First-principles data

According to rev-vdW-DF2, a 3-atom Bi cluster on bare β-Si<sub>3</sub>N<sub>4</sub>(0001) (adsorption only, no surface reaction) (remark: the same calculation in r2SCAN+rVV10 missed its lab check; the surface is metastable, as it has a lower form) has an energy of the non-flat (heaped or upright) geometry referenced to the flat-lying geometry of 2.57 eV.

According to r2SCAN, Co on Hf's site in HfSiO4 (I41/amd) (net spin 5 μB at charge 0 and 4 μB at charge -1) (remark: such energies were too low in their lab check) has a vertical emission energy for radiative electron capture at charge state 0 of 4.74 eV and an E<sub>opt</sub> (vertical), hole photoionization to the valence band from charge 0 of 1.25 eV.

At the HISS level, an intact Si–O bond near the interface between HfSiO<sub>4</sub> and Si(001) (0.1 Å into the Si from interface 1, the upper (001) face of Si against HfSiO4, total charge 0, reaction: Si-O + HF → Si-F + H-O) (remark: one path at one site in one model; an end point may not be fully relaxed; more than one step, with one saddle converged; not checked against measurements) shows an activation energy of the forward reaction of 1.73 eV and a barrier height for the reverse reaction of 0.14 eV.

At the LDA level, a bilayer of GaSe-type Ga2SSe (S-Ga-Ga-Se from the bottom) on ZrS2 sliding from AbC AccA to AbC BaaB stacking (bottom-up stacking notation, uppercase anions, strained into a commensurate 1×1 cell) (remark: not checked against measurements) shows a τ<sub>max</sub> out of AbC AccA stacking of 409 MPa.